Calculated properties

With B3LYP-D4/C-PCM, we obtain for the first transition state in the aqueous cleavage of the Ga-N bond of GaCl2(H2O)-NH2 (a cluster model of GaN) by HF (3 further explicit waters, etchant at 1 mol/L, a path on which the metal first binds the new group; at this point: Ga-F forms and H transfer) a length of the Ga–N bond to the leaving group of 2.005 Å, a magnitude of the imaginary wavenumber of 139 1/cm, an internuclear distance of the nascent Ga–F bond of 2.235 Å and a forming bond–leaving group bond angle of 80 °.

Calculations on the intermediate in the aqueous cleavage of the Ga-N bond of Ga(OH)2(H2O)-NHGa(OH)2(H2O) (a cluster model of GaN) by H2O2 (keeping its O-O bond) (3 further explicit waters, etchant at 1 mol/L, a path on which the metal first binds the new group; at this point: with the bond whole and a new group other than water on the metal) with B3LYP-D4/C-PCM yield a length of the Ga–N bond to the leaving group of 1.972 Å.

Calculations on gaseous Ga(NHMe)3 with PBE0-D3(BJ) yield a R(Ga-N), central atom-ligand of 1.810 Å, an intrinsic atomic orbital partial charge on the central gallium of 1.00 e and a net atomic charge of the central gallium atom by Bader partitioning of 1.68 e.

Calculations on gaseous Ga(NH2) with PBE0-D3(BJ) yield a R(Ga-N), central atom-ligand of 1.865 Å, an intrinsic atomic orbital partial charge on the central gallium of 0.38 e and a net atomic charge of the central gallium atom by Bader partitioning of 0.61 e.